DFT results

As measured, unstrained CaF2 (Fm-3m) has a density of 3.179 g/cm³ (298 K, given as specific gravity).
Q: What does DFT (PBE) give for CaF$_{2}$ (calcium fluoride) [Fm$\bar{3}$m, No. 225] ((001)-plane biaxial strain: +2%)?
A: The D$_{calc}$ is 3.000 g/cm3, the ⟨d$_{NN}$⟩ is 2.413 Å, the minimum first-shell distance around F is 2.413 Å, the longest F bond length in the first coordination shell is 2.413 Å and the relative change in the (001) interplanar spacing is -0.997 %.

Q: What does PBE+D3(BJ) give for BiSbSe3 [Pnma]?
A: The cell volume per atom is 26.9 Å3/atom.

Q: What does DFT (PBEsol) give for Li4RuIrO6 [C2] (+2.4% biaxial strain in the (010) plane)?
A: The total magnetic moment per atom is 0.25 μ_B/atom.

Task: estimate the DFT (PBEsol) result for epsilon-tantalum nitride [P$\bar{6}$2m, No. 189] ((10$\bar{1}$0)-plane biaxial strain: -1.5%).
Answer: density of states within about 0.2 eV of the Fermi energy 0.095 states/eV per atom, energy relative to the unstrained structure 10.78 meV per atom and mean biaxial stress (tension positive) -10.53 GPa

Task: estimate the PBE+D3(BJ) result for InGaSeTe [R3m, No. 160] (biaxially strained by +3% in the (0001) plane, cell otherwise fixed).
Answer: lowest optical-branch frequency at the BZ center (negative for an imaginary mode) 39.72 cm^-1

Q: What does DFT (PBEsol) give for HgZnSSe [R3m, No. 160] (under 4 GPa)?
A: The cell volume per atom is 22.4 Å3/atom.

Experimentally, ScPb2SbO6 (Fm-3m) has a = 8.105 Å (double perovskite).
Q: What does DFT (PBE) give for ScPb2SbO6 [Fm-3m]?
A: The D$_{calc}$ is 8.201 g/cm3, the ⟨d$_{NN}$⟩ is 2.188 Å, the a is 8.185 Å and the mean distance d$_{avg}$ of the 6 nearest atoms from the Sb site is 1.999 Å.

Task: estimate the DFT (PBE) result for SnSiO$_{4}$ [P2$_{1}$, No. 4] (remark: doubtful).
Answer: harmonic average of the effective mass of holes over crystal directions 4.522 m_e

Q: What does SevenNet-0 (machine-learned potential) give for Nb$_{4}$BCO$_{2}$ [P$\bar{3}$m1, No. 164]?
A: The elastic stiffness constant C$_{11}$ is 361.3 GPa, the elastic stiffness constant C$_{12}$ is 239.1 GPa, the elastic stiffness constant C$_{13}$ is 226.6 GPa, the elastic stiffness constant C$_{33}$ is 459.8 GPa and the elastic stiffness constant C$_{44}$ is -10.21 GPa.

Q: What does DFT (PBE) give for Cd$_{3}$F$_{2}$Br$_{4}$ [I4/mmm, No. 139] (under 3 GPa)?
A: The calculated E$_{g}$^dir is 1.970 eV.

Q: What does DFT-LDA give for RuFe$_{6}$ [C2/m, No. 12] (+3% [010] uniaxial strain)?
A: The calculated band gap E$_{g}$ is 0.00 eV.

Task: estimate the DFT (PBEsol) result for Ba2SrSn3O9 [P4/mmm] (on the lattice of Ba2SrTi3O9) (remark: doubtful).
Answer: harmonic average of the effective mass of holes over crystal directions 1.282 m_e